| crystal | case | method | remark | result |
|---|---|---|---|---|
| reaction H2* → 2 H* on Mo(110) precovered with 2.3 PhEt per nm² | 1.75 nm² cell, PhEt: ethylbenzene | RPBE//rev-vdW-DF2 | - | reverse activation barrier from the separately adsorbed products 0.82 eV; energy of the transition state relative to the gas-phase reactant -0.18 eV |
| the reaction N2H4* → NH2NH* + H* on Ru(0001) precovered with 9.8 NH per nm² | 1.02 nm² cell | RPBE//rev-vdW-DF2 | the layer rearranges into a higher form than its reference, and a lower one may exist | reverse activation barrier from the separately adsorbed products 0.38 eV; energy of the transition state relative to the gas-phase reactant 1.41 eV; energy of the transition state less that on the clean surface, both relative to the gas 1.28 eV |